DFT results

formula; symmetry; functional; remark; result
monoclinic rubidium strontium cerium sulfide Rb₂SrCeS₄; #10; r2SCAN+rVV10; -; "mean Bader basin volume (Rb) 28.5 Å³; mean Bader basin volume (Sr) 18.8 Å³; mean Bader basin volume (Ce) 19.1 Å³; mean Bader basin volume (S) 35.1 Å³"
monoclinic copper gold germanide Cu₂AuGe₄; #12; r²SCAN; -; "shear modulus 25.9 GPa; Young's modulus 71.6 GPa; Poisson ratio 0.38; density 8.53 g/cm³; hydrostatic bulk modulus 100 GPa; universal anisotropy index 0.56"
tetragonal VWCr₂ intermetallic; #123; r²SCAN; -; "field gradient Vzz (Cr) -0.91 ×10²¹ V/m²; field gradient's asymmetry (Cr) 0.78; quadrupole coupling size (Cr) 3.29 MHz; highest NQR line (Cr) 1.80 MHz"
monoclinic B₂Li₂S₇; #15; HSE06; -; computed band gap 3.23 eV
rhombohedral lanthanum technetium oxide LaTc₃O₁₂; #161; r²SCAN; -; "quadrupole coupling size (Tc) 23.7 MHz; highest NQR line (Tc) 3.89 MHz"
monoclinic Ni₃Cu₄Zn intermetallic; #12; r²SCAN; -; largest spin moment within a sphere 0.30 μB
tetragonal Y₂Pt₅Cu₂Ga intermetallic; #127; r²SCAN; -; "unscreened plasma energy of free electrons 3.19 eV; least unscreened plasma energy over polarisations 2.28 eV; lowest plasmon 13.01 eV; plasmonic quality −ε1/ε2 at 633 nm 0.08; sunlight absorbed by an opaque piece 38 %; daylight through a 10 nm film 20 %"
Ag2Mn2AlS6; C2/m; r²SCAN; -; "nearest neighbours (Mn–S) 2.39 Å; nearest neighbours (Al–S) 2.41 Å; nearest neighbours (Ag–S) 2.58 Å"
monoclinic YMgAu₆ intermetallic; #12; r²SCAN; -; "electrons per atom (filled shells, Y 4d) 2.3; band centre from the Fermi level (filled shells, Y 4d) -3.32 eV; electrons per atom (filled shells, Au 5d) 9.7; band centre from the Fermi level (filled shells, Au 5d) -4.66 eV"
monoclinic calcium rhenium nitride CaReN₃; #15; r²SCAN; -; "electrons per atom (filled shells, Re 5d) 4.2; band centre from the valence band top (filled shells, Re 5d) -4.19 eV; electrons per atom (filled shells, N 2p) 4.1; band centre from the valence band top (filled shells, N 2p) -2.33 eV"
trigonal americium tin iodide AmSn₃I₈; #156; r2SCAN+rVV10; -; formation energy -0.80 eV per atom
tetragonal zinc chromium sulfide ZnCr₅S₈; #119; HSE06; -; computed least direct gap 1.66 eV
trigonal calcium lead zinc chloride CaPbZnCl₆; #163; r2SCAN+rVV10; -; formation energy -1.85 eV per atom
Mn2Se3; R-3m; r2SCAN+rVV10; -; "reflectance (450 nm) 28 %; reflectance (550 nm) 36 %; reflectance (633 nm) 44 %; reflectance (650 nm) 44 %"
RbTlCaBr4; I4mm; r2SCAN+rVV10; -; "field gradient Vzz (Ca) -0.189 ×10²¹ V/m²; field gradient's asymmetry (Ca) 0.00; quadrupole coupling size (Ca) 0.186 MHz; highest NQR line (Ca) 0.040 MHz"
tetragonal lanthanum iron nitride La₂FeN₂; #139; r²SCAN; -; "permittivity at 633 nm (ε1) 4.0; permittivity at 633 nm (ε2) 5.9"
NdOI; P4/nmm; r2SCAN+rVV10; -; "electron mass (in the ab plane) 1.3 m_e; electron mass (along c) 1.1 m_e"
tetragonal barium gallium germanide BaGa₃Ge; #107; r²SCAN; -; formation energy -0.46 eV per atom
CeNi2Al3; P6/mmm; r²SCAN; -; bulk modulus 115 GPa
orthorhombic BaMn₂O₂₄Sr₇Ti₆; #38; r2SCAN+U; -; "shear modulus 118 GPa; Young's modulus 291 GPa; Poisson ratio 0.23; density 5.38 g/cm³; hydrostatic bulk modulus 181 GPa; universal anisotropy index 0.03"
Cu2Cr3TaS8; Pmna; r²SCAN; -; sizes of spin moments (with spin-orbit coupling, Cr) 2.73 μB
hexagonal lutetium silver oxide LuAgO₂; #194; r²SCAN; -; computed least direct gap 2.71 eV
monoclinic magnesium scandium niobium nitride Mg₂ScNb₃N₆; #12; r²SCAN; metallic, and in good metals electrons carry most of the heat; "bulk over shear modulus 1.65; longitudinal sound speed 8.48 km/s; transverse sound speed 4.91 km/s; mean sound speed 5.45 km/s; Debye temperature 739 K; minimum lattice thermal conductivity 2.1 W/(m K)"
orthorhombic potassium calcium bromide; #63; r2SCAN+rVV10 shifted to the HSE06 gap; -; "onset of direct absorption at 1 per μm 5.88 eV; computed onset above band gap 0.09 eV; onset of direct absorption at 10 per μm 6.56 eV; direct absorption at 589 nm 0.00 per μm; efficiency of an ideal solar cell 0.5 μm thick by direct absorption 0.0 %"